{"compound": "cristobalite-like GeSe2", "space_group": "I-42d", "system": "interstitial Pt", "method": "DD-RSH-CAM", "remark": "a lower state may be missing; a charge may not be stable; a further charge may be stable; this method missed its lab check", "lowest stable charge [e]": -4}
{"compound": "Ca-substituted wurtzite ZnS (4.17% cation-site substitution)", "system": "stress-free, one quasi-random Zn46Ca2S48 cell, uniform polarization reversal through the layered hexagonal structure", "method": "r²SCAN+rVV10", "remark": "not checked against measurements", "switching barrier [meV per formula unit]": 317.8, "energy of the reversed state relative to the start, with the dopants left in place [meV per formula unit]": 0.0, "spontaneous polarization (half the charge switched along c) [μC/cm²]": 62.9}
{"compound": "amorphous InGaO_x (In/Ga = 2/1)", "system": "O atom (neighbours Ga at 1.93 Å (which has 4 O), In at 2.11 Å (5 O), In at 2.28 Å (6 O), In at 2.44 Å (6 O)), defect-free, quenched sample 6, 1 eV broadening, energy scale calibrated to ZnO's measured peak", "method": "LAK with a full core hole on r²SCAN geometries", "remark": "not checked against measurements; a learned potential made the glass", "peak cross-section of the O K-edge absorption (1st of 2 peaks) [Mb]": 1.45, "peak cross-section of the O K-edge absorption (2nd of 2 peaks) [Mb]": 0.59}
{"compound": "Si(100)-(2×1), with one OH and one H on each dimer, and every OH on the same side of the row", "system": "Cl atom (bonded to Si of the surface) of reacted PCl3 (split into Cl2P (on Si) and Cl (on Si)), coverage 0.85 per nm²", "method": "PBEsol ΔSCF on r²SCAN+rVV10 geometries", "remark": "not checked against measurements; the surface is metastable, as it has a lower form; other products may be lower", "core-level Cl 2p3/2 binding-energy shift (relative to Cl bonded to P in gaseous PCl3) [eV]": -2.55}
{"compound": "F diffusion along the Σ9 (114)[1-10] STGB in fcc Ir", "method": "GGA-PBEsol", "remark": "the same calculation in r2SCAN missed its lab check", "migration barrier of the pair of substitutional F and a vacancy on Ir sites (along [1-10]) [eV]": 1.58, "migration barrier of the pair of substitutional F and a vacancy on Ir sites (along [22-1]) [eV]": 3.22, "migration barrier of the interstitial F (along [1-10]) [eV]": 0.27, "migration barrier of the interstitial F (along [22-1]) [eV]": 2.96}
{"compound": "adsorbate-free Pt(111) surface", "system": "ordered monolayer of the phosphonic acid C6H7O3P (R-PO(OH)2 → RPO3* + H2, R = phenyl)", "method": "rev-vdW-DF2", "remark": "not checked against measurements; a small difference, which magnifies errors", "reaction energy per added molecule (on going from 3.75 to 4.28 per nm², negative if favourable) [eV]": -0.7, "reaction energy per added molecule (on going from 4.28 to 5.00 per nm², negative if favourable) [eV]": -0.3}
{"compound": "cubic AlAs", "system": "substitutional Si on the Al site complexed with an As vacancy, in its lowest form at each charge", "method": "r²SCAN", "remark": "the pair may not be bound; not checked against measurements", "transition level above valence band (+2/0) [eV]": 0.70, "pressure coefficient of the transition level's height above the valence band (+2/0) [meV/GPa]": -68, "pressure coefficient of the transition level's depth below the conduction band (+2/0) [meV/GPa]": 49}
{"compound": "polar Pca2_1 ZrO₂(001) slab between the (0001) faces of two rhenium electrodes shorted together", "system": "8 cation planes thick, hcp Re strained to fit the film, abrupt single-domain model, polarization counted from cubic fluorite", "method": "HSE06 band edges on the r²SCAN+rVV10 line-up", "remark": "this method missed its lab check; the electrode is strained by up to 6.0%", "electron barrier (interface that the polarization points away from) [eV]": 1.81, "electron barrier (interface that the polarization points toward) [eV]": 2.71, "hole barrier (interface that the polarization points away from) [eV]": 3.76, "hole barrier (interface that the polarization points toward) [eV]": 2.87}